Calculated properties

BaSrMgTeO6 (space group #129), wavelength: 213, thickness: 1200, diameter: 40, bias: 3, gap: HSE06, bands: semilocal by a photodiode's simulation (drift-diffusion, with HSE06's gap and AMSET on r²SCAN's bands) → bandwidth (BW) as a photodiode 7.98 GHz, QE at 213 nm 100 %, efficiency-bandwidth product 7.98 GHz, saturation current density J_sat 1484.7 A/cm²
ilmenite-type zinc metastannate by a photodiode's simulation (drift-diffusion, with HSE06's gap and AMSET on r²SCAN's bands) (remark: for evenly absorbed light, since the calculation absorbs none) → bandwidth (BW) as a photodiode 5.74 GHz, saturation current density J_sat 3050.5 A/cm²
yttrium orthoaluminate perovskite by a photodiode's simulation (drift-diffusion, with HSE06's gap and AMSET on r²SCAN's bands) (remark: for evenly absorbed light, since the calculation absorbs none) → bandwidth (BW) as a photodiode 4.33 GHz, saturation current density J_sat 3112.6 A/cm²
FePS (space group P21/c) by a photodiode's simulation (drift-diffusion, with HSE06's gap and carriers and r²SCAN's spectrum) (remark: for evenly absorbed light, since the calculation absorbs none) → bandwidth (BW) as a photodiode 13.02 GHz, saturation current density J_sat 8653.3 A/cm²